Calculated properties

Within DFT-r2SCAN, a (011) slab of monoclinic Ge4 Ir1 Ni3 in #6 (NSP calculation) is found to have a surface energy γ of 1.4 J/m^2.
Within DFT-r2SCAN, orthorhombic Hf1 Zr7 in #71 is found to have a ρ$_{calc}$ of 7.34 g/cm³, an energy above the convex hull of competing phases of 36 meV atom⁻¹, an E$_{coh}$ per atom of 5.75 eV per atom and a density of states at the Fermi energy of 1.01 per eV per atom.
Within DFT-r2SCAN, rhombohedral Hf1 N4 U1 Zr2 in #160 is found to have a formation enthalpy of -1.9 eV per atom.
Within r2SCAN+rVV10, a (112) slab of tetragonal B2 C2 Y1 in #127 is found to have a surface energy γ of 2.1 J/m^2.
orthorhombic Cl4 Cu1 Li1 Mn1 in #74 was studied in r2SCAN+U+rVV10, where its cell volume per atom equals 20 A^3/atom.
tetragonal Ga2 Si1 Te1 in #122 was studied in r2SCAN+rVV10, where its formation energy of the most stable exchange antisite pair equals 0.66 eV.
CuIn5O8 in F-43m was studied in r2SCAN+rVV10, where its cell volume per atom equals 13 A^3/atom.
soda niter (NaNO$_3$) (face: (1 0 0)) was studied in DFT-r2SCAN, where its contribution of {100} to the surface area of the equilibrium crystal shape (ECS) equals 0.0 %.
Within r2SCANh, triclinic Mo7 O32 Se1 Zr4 in #1 is found to have a theoretical energy band gap of 4.0 eV.
Within r2SCAN+rVV10, a neutral V$_{\mathrm{Ag}}$ center in rhombohedral Ag6 F12 Sn1 in #148 is found to have a vacancy-induced change in total magnetic moment of 1 Bohr magnetons.
orthorhombic Na1 Pd3 Si2 in #44 was studied in DFT-r2SCAN, where its rigidity modulus equals 52 GPa and its elastic modulus equals 135 GPa.
A (103) slab of tetragonal Ag1 Al2 Cu1 Se4 in #121 was studied in DFT-r2SCAN, where its surface energy γ equals 0.4 J/m^2.
tetragonal Ba3 Hf1 O15 Ta4 in #127 was studied in r2SCAN+rVV10, where its energy of the next band above the CBM at the same k-point, relative to the CBM equals 0.13 eV, its minimum energy spacing between the highest and second-highest valence bands near the band edge equals 0.00 eV, its hole effective mass in the lightest direction equals 0.22 m_0, its energy separation between the VBM and the opposite-spin valence band edge equals 0.00 eV and its splitting between the top two valence bands at the VBM equals 0.02 eV.
Within r2SCAN+U, an O$_{\mathrm{i}}$ center in triclinic Co1 O8 W2 Y1 in #1 is found to have an O binding energy (one added atom) of 1.71 eV and a ΔV on adding one O atom of 17.5 Å3.
A (11-26) slab of rhombohedral Co1 Fe2 Lu1 in #166 was studied in DFT-r2SCAN, where its surface energy γ equals 2.0 J/m^2.
Ti5Co6Al in Immm was studied in DFT-r2SCAN, where its ρ$_{calc}$ equals 6.58 g/cm³, its energy above the convex hull of competing phases equals 9 meV atom⁻¹, its E$_{coh}$ per atom equals 5.08 eV per atom and its density of states at the Fermi energy equals 0.42 per eV per atom.
Within DFT-r2SCAN, orthorhombic Mo1 Ni1 Si1 in #62 is found to have a formation enthalpy of -0.5 eV per atom.
orthorhombic P1 Sb1 Si1 Zn1 in #24 was studied in DFT-r2SCAN, where its ρ$_{calc}$ equals 4.46 g/cm³, its energy above the convex hull of competing phases equals 103 meV atom⁻¹ and its E$_{coh}$ per atom equals 3.15 eV per atom.
cubic As8 Ga1 In7 in #216 was studied in r2SCAN+rVV10, where its ρ$_{calc}$ equals 5.58 g/cm³, its energy above the convex hull of competing phases equals 11 meV atom⁻¹ and its E$_{coh}$ per atom equals 3.24 eV per atom.
Within DFT-r2SCAN, tetragonal Ba1 N2 Ti1 in #129 is found to have a theoretical energy band gap of 1.0 eV.
Within r2SCAN+rVV10, CdSeO3 in Pnma is found to have a bulk modulus of 90 GPa.
The (103) surface of MgSiSb2 in I-42d was studied in r2SCAN+rVV10 (remark: may be polar), where its surface energy γ equals 0.7 J/m^2.
Within DFT-HSE06, orthorhombic As3 Ba3 Ga1 in #64 is found to have a theoretical energy band gap of 1.1 eV.
Ta2Pd in Fmmm was studied in r2SCAN+rVV10, where its cell volume per atom equals 17 A^3/atom.
Within r2SCANh, SrAl2O4 in P21 is found to have a formation enthalpy of -3.3 eV per atom. When it is measured, the formation enthalpy is -2338.9 kJ/mol, or -3.463 eV/atom (α, 298 K).
Within DFT-HSE06, Hf7Zr8ReO32 in I-42m is found to have a theoretical energy band gap of 1.9 eV.
Bi24SnGeO40 in P23 was studied in r2SCANh, where its total magnetic moment per atom equals 0.0 μ_B/atom.
Within DFT-r2SCAN, interstitial S in SrPr4Sn15 in P4/mmm (remark: with one Sn atom pushed out of its site) is found to have a ΔV on adding one S atom of 54.7 Å3.
Within DFT-r2SCAN, monoclinic Mn1 O3 Si1 in #15 is found to have a ρ$_{calc}$ of 3.76 g/cm³, an energy above the convex hull of competing phases of -3 meV atom⁻¹ and an E$_{coh}$ per atom of 5.88 eV per atom. In experiments on Mn1 O3 Si1 (rhodonite, P-1), the density is 3.6 g/cm³.
Within HSE06+D3, Sb2Te3 in Pnma is found to have a theoretical minimum direct band gap of 0.91 eV, a theoretical electronic band gap E$_g$ with SOC included of 0.53 eV, a ρ$_{calc}$ of 6.81 g/cm³ and an energy above the convex hull of competing phases of 34 meV atom⁻¹. Experiment gives Sb2Te3 (R-3m) a density of 6.44 g/cm³ (298 K). Experiment gives Sb2Te3 (tetradymite, R-3m) a band gap of 0.3 eV (298 K).
Within the study of adsorption in HSE06+D4 (starting from r2SCAN's structures), a (10-10) slab of hexagonal Hf3 In1 N2 in #194 is found to have a ΔE$_{ads}$ of H (HSE06-D4) of -0.84 eV, a ΔE$_{ads}$ of N (HSE06-D4) of -1.65 eV and a HSE06+D4 adsorption energy difference (H minus N) of 0.82 eV.
Within r2SCAN+rVV10, a (111) slab of tetragonal Cu3 Pd4 Sb1 in #123 is found to have a WF of 4.7 eV.